Q: What does r2SCAN give for Zr4NbNi4P4 [I4/m]?
A: The Zr 4d orbital occupancy per atom is 3.2, the centroid of the occupied Zr 4d PDOS (EF = 0) is -2.71 eV, the Nb 4d orbital occupancy per atom is 4.4, the centroid of the occupied Nb 4d PDOS (EF = 0) is -1.88 eV, the Ni 3d orbital occupancy per atom is 8.9 and the centroid of the occupied Ni 3d PDOS (EF = 0) is -2.19 eV.

Q: What does r2SCAN+rVV10 give for InGeS3 [No. 12]?
A: The S 3p orbital occupancy per atom is 4.5 and the centre of gravity of the occupied S 3p states with respect to the top of the valence band is -3.10 eV.

Task: estimate the r2SCAN result for GaIrS [Pmn21].
Answer: S 3p orbital occupancy per atom 4.3 and centre of gravity of the occupied S 3p states with respect to the top of the valence band -4.63 eV

Task: estimate the r2SCAN+rVV10 result for K2CeI2Cl4 [No. 12].
Answer: K 3p orbital occupancy per atom 6.0, centre of gravity of the occupied K 3p states with respect to the top of the valence band -12.22 eV, Ce 5d orbital occupancy per atom 2.1, Ce 4f orbital occupancy per atom 1.0, centre of gravity of the occupied Ce 4f states with respect to the top of the valence band -0.97 eV and I 5p orbital occupancy per atom 5.3

Task: estimate the r2SCAN result for Sr2IrCuC [No. 123].
Answer: Ir 5d orbital occupancy per atom 8.0, centroid of the occupied Ir 5d PDOS (EF = 0) -2.57 eV, Cu 3d orbital occupancy per atom 9.9, centroid of the occupied Cu 3d PDOS (EF = 0) -2.34 eV, C 2p orbital occupancy per atom 3.6 and centroid of the occupied C 2p PDOS (EF = 0) -3.21 eV

Task: estimate the r2SCAN result for Y3Pd8Zn [No. 160].
Answer: Y 4d orbital occupancy per atom 1.9, centroid of the occupied Y 4d PDOS (EF = 0) -2.74 eV, Pd 4d orbital occupancy per atom 9.3, centroid of the occupied Pd 4d PDOS (EF = 0) -3.09 eV, Zn 3d orbital occupancy per atom 10 and centroid of the occupied Zn 3d PDOS (EF = 0) -7.39 eV

Task: estimate the r2SCAN result for Fe6Ge2Si [No. 189].
Answer: Fe 3d orbital occupancy per atom 6.9, centroid of the occupied Fe 3d PDOS (EF = 0) -2.86 eV, Ge 4s orbital occupancy per atom 1.5, centroid of the occupied Ge 4s PDOS (EF = 0) -10.09 eV, Ge 4p orbital occupancy per atom 3.2 and centroid of the occupied Ge 4p PDOS (EF = 0) -4.64 eV

Q: What does r2SCAN+rVV10 give for Fr2MnSe2 [No. 72]?
A: The Mn 3d orbital occupancy per atom is 5.4, the centre of gravity of the occupied Mn 3d states with respect to the top of the valence band is -2.29 eV, the Se 4p orbital occupancy per atom is 5.2 and the centre of gravity of the occupied Se 4p states with respect to the top of the valence band is -1.62 eV.

Q: What does r2SCAN give for Ni3SiP [No. 26]?
A: The Ni 3d orbital occupancy per atom is 8.9, the centroid of the occupied Ni 3d PDOS (EF = 0) is -2.67 eV, the Si 3p orbital occupancy per atom is 3.0, the centroid of the occupied Si 3p PDOS (EF = 0) is -4.63 eV, the P 3p orbital occupancy per atom is 3.6 and the centroid of the occupied P 3p PDOS (EF = 0) is -4.60 eV.

Task: estimate the r2SCAN result for Sc4SiSe2S [No. 10].
Answer: S 3p orbital occupancy per atom 4.8 and centroid of the occupied S 3p PDOS (EF = 0) -5.39 eV

Task: estimate the r2SCAN result for ThGe2 [No. 63].
Answer: Ge 4p orbital occupancy per atom 2.6 and centroid of the occupied Ge 4p PDOS (EF = 0) -2.51 eV

Task: estimate the r2SCAN result for Tl2UZrO6 [Fm-3m].
Answer: U 5f orbital occupancy per atom 2.4, centre of gravity of the occupied U 5f states with respect to the top of the valence band -2.92 eV, Zr 4d orbital occupancy per atom 1.7, centre of gravity of the occupied Zr 4d states with respect to the top of the valence band -4.13 eV, O 2p orbital occupancy per atom 4.7 and centre of gravity of the occupied O 2p states with respect to the top of the valence band -3.00 eV

Task: estimate the r2SCAN+rVV10 result for Na2HgTe2 [No. 72].
Answer: Hg 5d orbital occupancy per atom 10, centre of gravity of the occupied Hg 5d states with respect to the top of the valence band -6.93 eV, Te 5s orbital occupancy per atom 1.9, centre of gravity of the occupied Te 5s states with respect to the top of the valence band -10.50 eV, Te 5p orbital occupancy per atom 5.0 and centre of gravity of the occupied Te 5p states with respect to the top of the valence band -1.59 eV

Q: What does r2SCAN give for MnCo6Al5 [No. 65]?
A: The Mn 3d orbital occupancy per atom is 5.7, the centroid of the occupied Mn 3d PDOS (EF = 0) is -2.43 eV, the Co 3d orbital occupancy per atom is 8.0, the centroid of the occupied Co 3d PDOS (EF = 0) is -1.81 eV, the Al 3p orbital occupancy per atom is 2.4 and the centroid of the occupied Al 3p PDOS (EF = 0) is -4.11 eV.

Q: What does r2SCAN give for Eu6SeO12 [No. 148]?
A: The Eu 5d orbital occupancy per atom is 1.1, the centre of gravity of the occupied Eu 5d states with respect to the top of the valence band is -3.12 eV, the Eu 4f orbital occupancy per atom is 6.2, the centre of gravity of the occupied Eu 4f states with respect to the top of the valence band is -0.96 eV, the Se 4p orbital occupancy per atom is 1.5 and the centre of gravity of the occupied Se 4p states with respect to the top of the valence band is -6.63 eV.

Q: What does r2SCAN give for Sm2Te4O11 [No. 15]?
A: The Sm 5d orbital occupancy per atom is 1.2, the centre of gravity of the occupied Sm 5d states with respect to the top of the valence band is -3.24 eV, the Te 5s orbital occupancy per atom is 1.3, the centre of gravity of the occupied Te 5s states with respect to the top of the valence band is -8.02 eV, the Te 5p orbital occupancy per atom is 1.9 and the centre of gravity of the occupied Te 5p states with respect to the top of the valence band is -4.21 eV.

Q: What does r2SCAN give for Ni2GaAs [No. 14]?
A: The Ni 3d orbital occupancy per atom is 8.8, the centroid of the occupied Ni 3d PDOS (EF = 0) is -2.39 eV, the Ga 4s orbital occupancy per atom is 1.3, the centroid of the occupied Ga 4s PDOS (EF = 0) is -6.78 eV, the Ga 4p orbital occupancy per atom is 2.2 and the centroid of the occupied Ga 4p PDOS (EF = 0) is -3.99 eV.

Q: What does r2SCAN give for La2Pt3InSi4 [No. 115]?
A: The La 5d orbital occupancy per atom is 2.3, the centroid of the occupied La 5d PDOS (EF = 0) is -2.93 eV, the La 4f orbital occupancy per atom is 0.2, the centroid of the occupied La 4f PDOS (EF = 0) is -2.06 eV, the Pt 5d orbital occupancy per atom is 8.9 and the centroid of the occupied Pt 5d PDOS (EF = 0) is -4.24 eV.

Task: estimate the r2SCAN result for Pd6Cu2Zn [No. 69].
Answer: Pd 4d orbital occupancy per atom 9.4, centroid of the occupied Pd 4d PDOS (EF = 0) -2.47 eV, Cu 3d orbital occupancy per atom 9.8, centroid of the occupied Cu 3d PDOS (EF = 0) -2.12 eV, Zn 3d orbital occupancy per atom 10 and centroid of the occupied Zn 3d PDOS (EF = 0) -6.94 eV

Q: What does r2SCAN+rVV10 give for LaZrSb [No. 129]?
A: The Sb 5s orbital occupancy per atom is 1.4, the centroid of the occupied Sb 5s PDOS (EF = 0) is -9.74 eV, the Sb 5p orbital occupancy per atom is 3.6 and the centroid of the occupied Sb 5p PDOS (EF = 0) is -3.10 eV.

Task: estimate the r2SCAN+U result for Ca2PtPuO6 [C2/m].
Answer: O 2p orbital occupancy per atom 4.8 and centre of gravity of the occupied O 2p states with respect to the top of the valence band -3.79 eV

Q: What does r2SCAN give for La2PtGa [P21/m]?
A: The La 5d orbital occupancy per atom is 2.1, the centroid of the occupied La 5d PDOS (EF = 0) is -2.05 eV, the La 4f orbital occupancy per atom is 0.2, the centroid of the occupied La 4f PDOS (EF = 0) is -1.76 eV, the Pt 5d orbital occupancy per atom is 8.9 and the centroid of the occupied Pt 5d PDOS (EF = 0) is -3.42 eV.

Task: estimate the r2SCAN+U result for BaLa2CuO5 [No. 108].
Answer: Ba 5p orbital occupancy per atom 5.9, centre of gravity of the occupied Ba 5p states with respect to the top of the valence band -11.46 eV, La 5d orbital occupancy per atom 1.2, centre of gravity of the occupied La 5d states with respect to the top of the valence band -2.53 eV, La 4f orbital occupancy per atom 0.2 and centre of gravity of the occupied La 4f states with respect to the top of the valence band -1.64 eV

Task: estimate the r2SCAN result for Zr2Ni2Pd2InAl [No. 115].
Answer: In 5s orbital occupancy per atom 1.1, centroid of the occupied In 5s PDOS (EF = 0) -6.56 eV, In 5p orbital occupancy per atom 2.5, centroid of the occupied In 5p PDOS (EF = 0) -3.07 eV, Al 3p orbital occupancy per atom 2.5 and centroid of the occupied Al 3p PDOS (EF = 0) -3.18 eV

Q: What does r2SCAN give for tetragonal tungsten bronze Ba3TiNb4O15?
A: The O 2p orbital occupancy per atom is 5.0 and the centre of gravity of the occupied O 2p states with respect to the top of the valence band is -2.22 eV.

Q: What does r2SCAN give for Pd3Pt3Ga2 [Pmmm]?
A: The Pd 4d orbital occupancy per atom is 9.2, the centroid of the occupied Pd 4d PDOS (EF = 0) is -2.91 eV, the Pt 5d orbital occupancy per atom is 9.0, the centroid of the occupied Pt 5d PDOS (EF = 0) is -3.14 eV, the Ga 4s orbital occupancy per atom is 1.2 and the centroid of the occupied Ga 4s PDOS (EF = 0) is -6.56 eV.

Task: estimate the r2SCAN result for Ba2CuGa7 [No. 115].
Answer: Ba 5p orbital occupancy per atom 5.9, centroid of the occupied Ba 5p PDOS (EF = 0) -13.43 eV, Cu 3d orbital occupancy per atom 9.7, centroid of the occupied Cu 3d PDOS (EF = 0) -2.83 eV, Ga 4s orbital occupancy per atom 1.2 and centroid of the occupied Ga 4s PDOS (EF = 0) -6.31 eV

Q: What does r2SCAN give for MgCo3Ga2 [No. 123]?
A: The Co 3d orbital occupancy per atom is 8.0, the centroid of the occupied Co 3d PDOS (EF = 0) is -1.65 eV, the Ga 4s orbital occupancy per atom is 1.1, the centroid of the occupied Ga 4s PDOS (EF = 0) is -7.32 eV, the Ga 4p orbital occupancy per atom is 2.5 and the centroid of the occupied Ga 4p PDOS (EF = 0) is -4.10 eV.

Task: estimate the r2SCAN+rVV10 result for Sr2CdAsP [No. 36].
Answer: P 3p orbital occupancy per atom 4.8 and centre of gravity of the occupied P 3p states with respect to the top of the valence band -1.74 eV

Task: estimate the r2SCAN+U result for Y2ScVO6 [No. 146].
Answer: O 2p orbital occupancy per atom 5.0 and centre of gravity of the occupied O 2p states with respect to the top of the valence band -3.77 eV

Q: What does r2SCAN+rVV10 give for BaGeSb [No. 187]?
A: The Ba 5p orbital occupancy per atom is 6.0, the centroid of the occupied Ba 5p PDOS (EF = 0) is -13.97 eV, the Ge 4s orbital occupancy per atom is 1.7, the centroid of the occupied Ge 4s PDOS (EF = 0) is -7.90 eV, the Ge 4p orbital occupancy per atom is 3.1 and the centroid of the occupied Ge 4p PDOS (EF = 0) is -2.65 eV.

Task: estimate the r2SCAN result for LaTi2Co2 [I4/mmm].
Answer: Co 3d orbital occupancy per atom 7.9 and centroid of the occupied Co 3d PDOS (EF = 0) -1.81 eV